Computed values

Calculations on the band of the Si-O stretch of OH bonded to Si (the lower in wavenumber of 2 such; one mode per cell) at the reacting site after the step O-H* + SiMe3(NMe2) → O-SiMe2(NMe2)* + CH4 on amorphous SiO2 surface with 4.1 OH groups per nm² (simulation cell of 1.5 nm²) with rev-vdW-DF2 (remark: not checked against measurements; one small patch, and a learned potential made the glass; the product may have lower forms) yield an IR intensity per cell with the field normal to the surface of 5.1 km/mol.